Simulation summary

PBEsol+U gives Be₂MgS₄Zn (P4̄2m) an elastic Debye temperature of 468.0 K. GGA-PBEsol predicts that ZnC₄H₄Se₄ (C2) has an elastic Debye temperature of 209.2 K. GGA-PBEsol predicts that Cd₂Mg₅S₇ (R3m) has an elastic Debye temperature of 290.8 K. GGA-PBEsol predicts that TiPdSi2 (Pmn21) has an elastic Debye temperature of 388.1 K. GGA-PBEsol gives N₅Nb₄Ta (Amm2) an elastic Debye temperature of 733.2 K. GGA-PBEsol predicts that CdCsNaS₂ (I4̄m2) has an elastic Debye temperature of 196.8 K. GGA-PBEsol gives Cs₂InSb (Amm2) an elastic Debye temperature of 96.12 K. GGA-PBEsol predicts that Co₃Hf (Pm3̄m) has an elastic Debye temperature of 375.7 K. GGA-PBEsol gives AgAsCaO₄ (I4̄) an elastic Debye temperature of 163.5 K. GGA-PBEsol gives MoN₃Y (Cmcm) an elastic Debye temperature of 501.0 K. GGA-PBEsol gives Au₂BrCs₃ (P4/mmm) an elastic Debye temperature of 115.9 K. PET-OMAD-S (machine-learned potential) predicts that Nb₅Zn (Cmmm) has an elastic Debye temperature of 282.0 K.